First-principles data

Calculations on a surface Zn atom (bonded to 3 O, and to N of the adsorbate; 1.6 Å below the adsorbate-free surface's top heavy atom) beside reacted Ti(NMe2)4 (split into C6H18N3Ti (on O and Zn) and C2H6N (on Ga)) on bare amorphous InGaZnO4 (coverage 0.86 per nm²) with HSE06 ΔSCF on r²SCAN+rVV10 geometries (remark: its lab check passed, but had no case like this; one small patch, and a learned potential made the glass; its calibration, in a metal, may not carry over; other products may be lower) yield a Zn 2p3/2 BE (vs. E_vac of the adsorbate-free surface, one-point calibration to experiment) of 1027.23 eV.